Computed values

α-Al2O3 (R-3c), Sn on Al's site, charge 0, spin 1/2, about C3 symmetry, nucleus: Al with 6 O at 1.82 to 1.99 Å, 3.19 Å from the atom with the most spin, mean of 3 alike
functional: r2SCAN on HSE06 geometries
remark: this charge is never the stable one; the isotropic part lacks core polarization
²⁷Al Fermi contact coupling A_iso: -2.61 MHz
²⁷Al dipolar hyperfine coupling b (A∥ = a_iso + 2b): 0.41 MHz

wurtzite aluminum nitride, N_Al center, charge +1, spin 1/2, about Cs symmetry, nucleus: Al with 4 N at 1.86 to 2.11 Å, 3.12 Å from the atom with the most spin
functional: DD-PBE0 on HSE06 geometries
remark: the isotropic part lacks core polarization
²⁷Al Fermi contact coupling A_iso: 24.2 MHz
²⁷Al dipolar hyperfine coupling b (A∥ = a_iso + 2b): 3.20 MHz